DFT results

Crystal; Space group; System; Method; Result
TaIrCoAl; P4mm; tantalum-site niobium (Nb(Ta)), site fraction 1/8; r2SCAN; substitutional energy 0.08 eV
SmVO4; -; (101) film, about 9 Å thick; r²SCAN+SOC; "largest local magnetic moment (spin contribution) 4.851 Bohr magnetons; magnitude of the largest atomic orbital magnetic moment 0.630 Bohr magnetons"